Calculations on C5FeO5 [C2/c] (-1% biaxial strain in the (001) plane) with r²SCAN+D3(BJ) yield a mean electron effective mass of 3.91 electron masses.
With DFT (LDA), we obtain for monoclinic Ga2S3 (+3.38% [001]/[010] shear strain) a mean electron effective mass of 0.25 electron masses.
Calculations on C8H5BrN2O6 [P-1] with v2-sregTM (remark: doubtful) yield a mean electron effective mass of 9.13 electron masses.
With rev-vdW-DF2, we obtain for ZrPtSSe3 [Cm] a mean electron effective mass of 0.47 electron masses.
Calculations on Ga3Se2S [P3m1] (+1.5% equibiaxial strain in (0001), other strain components zero) with MS2 yield a mean electron effective mass of 0.22 electron masses.
Calculations on Li2GeTe3 [Cm] (Cm site ordering) with DFT-r2SCAN (remark: doubtful) yield a mean electron effective mass of 0.20 electron masses.
Calculations on Mg3MoN4 [Pmn21] ((010)-plane biaxial strain: +1.5%) with DFT-r2SCAN yield a mean electron effective mass of 2.39 electron masses.
With DFT-HSE06, we obtain for Ta3NbO10 [Cm] (at 8 gigapascals) (remark: doubtful: the cell's symmetry or starting geometry may have kept it from a lower structure) a mean electron effective mass of 1.15 electron masses.
With DFT-PBEsol, we obtain for Ba2Y2S5 [Ima2] a mean electron effective mass of 0.45 electron masses.
Calculations on HMnOI [Pmc21] ((010)-plane biaxial strain: -1%) with DFT-r2SCAN yield a mean electron effective mass of 0.35 electron masses.
Calculations on RbAsS3 [Immm] (in the CsAsS3 lattice) with mBJ yield a mean electron effective mass of 2.22 electron masses.
Calculations on Cs2MgBr2Cl2 [I4/mmm] with DFT (LDA) yield a mean electron effective mass of 0.37 electron masses.
With r²SCAN+D3(BJ), we obtain for C14H24Sn2 [C2/m] (remark: doubtful) a mean electron effective mass of 2.29 electron masses.
With BLYP, we obtain for BaSrZr3O8 [Cm] a mean electron effective mass of 1.74 electron masses.
Calculations on GaVO4 [Pnc2] with DFT (LDA) (remark: doubtful) yield a mean electron effective mass of 1.98 electron masses.
With DFT-r2SCAN, we obtain for Ba2VO3H [Immm] a mean electron effective mass of 2.77 electron masses.
With DFT-r2SCAN, we obtain for Sr3Mg2Cu2As4 [P-3m1] a mean electron effective mass of 0.63 electron masses.
Calculations on In5P2AsSb2 [I-4m2] with mTASK yield a mean electron effective mass of 0.04 electron masses.
Calculations on N2O [Pnma] (+1.12% [001]/[100] shear strain) with mTASK (remark: doubtful: the result may have an error that comes from the set-up or the analysis) yield a mean electron effective mass of 5.44 electron masses.
Calculations on CdGeO3 [R-3c] with PBEsol+D3 yield a mean electron effective mass of 0.18 electron masses.
With DFT-PBEsol, we obtain for MgHg2Zn3Te6 [P3m1] ((10-10)-plane biaxial strain: -2.4%) a mean electron effective mass of 0.05 electron masses.
Calculations on Pb2Mg2SSe3 [P4mm] (at 3 gigapascals) with WC (remark: doubtful) yield a mean electron effective mass of 0.24 electron masses.
Calculations on CsLi2Cl3 [P-4m2] with DFT (LDA) yield a mean electron effective mass of 0.64 electron masses.
With DFT-r2SCAN, we obtain for orthorhombic Bi2Se3 [Pnma] (uniaxial strain ∥ [010]: -1.5%) a mean electron effective mass of 0.27 electron masses. Experimentally, unstrained Bi2Se3 (R-3m) has an electron mass of 0.16 m_e (density-of-states, from transport, extrapolated to band edge).